Simulation summary

According to r2SCAN0, Cs2HfF6 in P-3m1 has a static permittivity of 7.3. At the r2SCANh level, rhombohedral K₂WO₈ in R3̄c, No. 167 shows a static permittivity of 7.1. According to r2SCAN, ScGaO3 in C2/m has a static permittivity of 12.4. At the r2SCAN level, monoclinic strontium pyrotantalate (Sr₂Ta₂O₇) in C2/m, No. 12 shows a static permittivity of 9.7. According to r2SCAN+rVV10, tetragonal Bi₂Ca₄O in I4/mmm, No. 139 has a static permittivity of 26.0. According to r2SCAN, monoclinic HfSi₂O₆ in C2/c, No. 15 has a static permittivity of 7.1. According to HSE06, double perovskite La₂LiSbO₆ has a static permittivity of 21.4. According to r2SCANh, monoclinic Al₂Zn₂S₅ in P2₁, No. 4 has a static permittivity of 7.4. At the r2SCANh level, rhombohedral MoBi₆O₁₂ in R3̄, No. 148 shows a static permittivity of 76.4. At the r2SCANh level, Ba3ZnTa2O9 in P-3m1 shows a static permittivity of 33.6. In experiments on it, the static permittivity is 30 (perovskite, 298 K). At the r2SCAN+U, with HSE06's ε∞ level, orthorhombic VMnCuO₄ in Cmcm, No. 63 shows a static permittivity of 13.4. At the r2SCAN0 level, two-layer pseudowollastonite (calcium metasilicate) shows a static permittivity of 8.5. As measured, it has a static permittivity of 6.82 (α, ceramic, at microwave frequency). According to r2SCAN0, monoclinic Sr₂Si₃O₈ in P2₁/c, No. 14 has a static permittivity of 7.9. At the r2SCANh level, hexagonal Ga₂BAs₃O₁₂ in P6₃/m, No. 176 shows a static permittivity of 7.2. According to r2SCANh, tetragonal GaZn₂CuTe₄ in I4̄2m, No. 121 has a static permittivity of 10.7. At the r2SCAN, with HSE06's ε∞ level, trigonal ReCrBaO₆ in P312, No. 149 shows a static permittivity of 15.1. According to r2SCAN+rVV10, rhombohedral BiNaTe₂ in R3̄m, No. 166 has a static permittivity of 42.0. According to r2SCAN, orthorhombic strontium zirconium oxide in Pnma, No. 62 has a static permittivity of 35.7. In experiments on it, the static permittivity is 31 (ceramic, at 9 GHz, wet-process (coprecipitated) powder). At the r2SCAN+U, with HSE06's ε∞ level, monoclinic Li₄CoMn₃P₄O₁₆ in Pm, No. 6 shows a static permittivity of 9.0. At the HSE06 level, orthorhombic LiSi₂N₃ in Cmc2₁, No. 36 shows a static permittivity of 8.4. According to HSE06, ilmenite-type lithium metaarsenate in R3̄, No. 148 has a static permittivity of 10.1. At the r2SCAN+U, with HSE06's ε∞ level, Bi2CuFeO6 in R3 shows a static permittivity of 43.9. According to r2SCAN, orthorhombic tribasic sodium phosphate (Na₃PO₄) in Pmn2₁, No. 31 has a static permittivity of 4.5. According to r2SCAN+rVV10, orthorhombic GaY₃O₆ in Cmc2₁, No. 36 has a static permittivity of 13.0. According to r2SCANh, R-niobia has a static permittivity of 20.3. In experiments on Nb2O5 (amorphous), the static permittivity is 41.4 (ac value). At the r2SCANh level, triclinic HgAg₂GeTeS₃ in P1, No. 1 shows a static permittivity of 13.3. According to r2SCAN, with HSE06's ε∞, Cu2MoO5 in C2/m has a static permittivity of 8.7. At the r2SCAN level, orthorhombic Zn₂SrO₃ in Pmn2₁, No. 31 shows a static permittivity of 11.2. At the HSEsol level, tetragonal Ga₂GeSe in I4̄2d, No. 122 shows a static permittivity of 14.7. According to r2SCANh, rhombohedral InKO₂ in R3̄m, No. 166 has a static permittivity of 9.5. According to r2SCAN, ferroelectric lithium tantalate has a static permittivity of 37.4. Experimentally, it has a static permittivity of 41. At the r2SCANh level, orthorhombic GaZn₂O₂N in Cmc2₁, No. 36 shows a static permittivity of 8.9.